{"compound": "Ba2TeSe", "space_group": "No. 123", "method": "MS2", "remark": "doubtful: it includes the strain energy of another functional's geometry", "excess enthalpy over a mechanical mixture of Pm-3m BaTe and Pm-3m BaSe [meV per atom]": 33.34}
{"compound": "Ba4Te3Se", "space_group": "No. 229", "method": "MS2", "remark": "doubtful: it includes the strain energy of another functional's geometry", "excess enthalpy over a mechanical mixture of Pm-3m BaTe and Pm-3m BaSe [meV per atom]": 23.40}